Computed values

1. gaseous NiCp(OH)⁺, cation of: (cyclopentadienyl)(hydroxo)nickel: ωB97M-V//ωB97X-D3(BJ) (remark: spin-contaminated) ground state multiplicity M 2
2. gaseous SnMe2: ωB97M-V//PBE0-D3(BJ) electronic ground-state spin multiplicity 1
3. gaseous Hf(MeCp)2, name: bis(methylcyclopentadienyl)hafnium: ωB97M-V//ωB97X-D3(BJ) (remark: a ground state's spin is unsure) ground state multiplicity M 3
4. gaseous NiCp2⁻, rearranged, anion of: bis(cyclopentadienyl)nickel: ωB97M-V//ωB97X-D3(BJ) ground state multiplicity M 2
5. gaseous Cu(NH2)2⁻, anion of: diamidocopper: ωB97M-V//ωB97X-D3(BJ) ground state multiplicity M 1
6. gaseous SiH3OO⁺, cation of: silylperoxyl radical: ωB97M-V//ωB97X-D3(BJ) (remark: the ion is at best metastable) ground state multiplicity M 3
7. gaseous MoCl5(OMe2)⁺, cation of: pentachloro(dimethyl ether)molybdenum: ωB97M-V//ωB97X-D3(BJ) ground state multiplicity M 1
8. gaseous MnOF2⁺, cation of: difluorooxomanganese: ωB97M-V//ωB97X-D3(BJ) (remark: spin-contaminated) ground state multiplicity M 3
9. gaseous Hf(SH)2, name: bis(sulfanyl)hafnium: ωB97M-V//ωB97X-D3(BJ) ground state multiplicity M 1
10. gaseous Mn(allyl)⁻, anion of: (allyl)manganese: ωB97M-V//ωB97X-D3(BJ) ground state multiplicity M 6
11. gaseous SnMeBr, name: bromo(methyl)tin: ωB97M-V//ωB97X-D3(BJ) ground state multiplicity M 1
12. gaseous TeI⁺, cation of: tellurium monoiodide: ωB97M-V//ωB97X-D3(BJ) ground state multiplicity M 3
13. gaseous Rh(NMe2), name: (dimethylamido)rhodium: ωB97M-V//ωB97X-D3(BJ) ground state multiplicity M 3
14. gaseous Ir(NMe2)2, name: bis(dimethylamido)iridium: ωB97M-V//ωB97X-D3(BJ) ground state multiplicity M 2
15. gaseous CrMe2, name: dimethylchromium: ωB97M-V//ωB97X-D3(BJ) ground state multiplicity M 5
16. gaseous MoCl(NH2), name: amidochloromolybdenum: ωB97M-V//ωB97X-D3(BJ) ground state multiplicity M 5
17. gaseous AlMe(SiH3)⁻, anion of: methyl(silyl)aluminium: ωB97M-V//ωB97X-D3(BJ) ground state multiplicity M 1
18. gaseous WOCl, name: chlorooxotungsten: ωB97M-V//ωB97X-D3(BJ) ground state multiplicity M 4
19. gaseous ZrH2F⁺, cation of: fluorodihydridozirconium: ωB97M-V//ωB97X-D3(BJ) ground state multiplicity M 1
20. gaseous VO(OH)⁺, cation of: hydroxooxovanadium: ωB97M-V//ωB97X-D3(BJ) ground state multiplicity M 2
21. gaseous BHI⁻, anion of: hydridoiodoboron: ωB97M-V//ωB97X-D3(BJ) ground state multiplicity M 1
22. gaseous CdEt: ωB97M-V//PBE0-D3(BJ) electronic ground-state spin multiplicity 2
23. gaseous Mo(iPrCp)⁻, anion of: (isopropylcyclopentadienyl)molybdenum: ωB97M-V//ωB97X-D3(BJ) ground state multiplicity M 7
24. gaseous MoCpH⁺, cation of: (cyclopentadienyl)hydridomolybdenum: ωB97M-V//ωB97X-D3(BJ) ground state multiplicity M 4